Simulation summary

- trigonal lanthanum lutetium oxide (LaLuO3) (P3m1), (11-20) facet, 5.6 Å film: DFT-HSE06 computed smallest direct gap 3.721 eV [experiment: bulk LaLuO3 (perovskite, Pnma): optical gap = 5.6 eV]
- hexagonal ordered Al3Si0.5Ge0.5 (P-6m2): TPSS density of states within about 0.4 eV of the Fermi level 0.439 states/eV per atom, highest zone-centre vibration of the computed cell 330.8 cm⁻¹, energy of mixing from Al3Ge and Al3Si in the P63/mmc structure 4.970 meV/atom